Simulation summary

Compound & Case & Functional & Remark & ¹⁷O quadrupole coupling constant (C_Q) [MHz] \\
\hline
underdense amorphous InGaZnO$_{4}$ of density 4.75 g/cm³ & O atom (bonded to 1 Ga and 3 Zn; to 1 Ga and 2 Zn without the defect; 3.78 Å from the defect) at interstitial H (charge -1; as a hydroxyl; nearest metals Zn at 2.5 Å, In at 2.9 Å, Ga at 3.3 Å, Ga at 3.4 Å and Zn at 3.6 Å) & LAK on r²SCAN geometries & such values missed their lab check; a learned potential made the glass; it may ionize in a larger cell; metals trap two of the electrons, and in HSE06 such forms are almost never as stable as charge +1 & -3.02 \\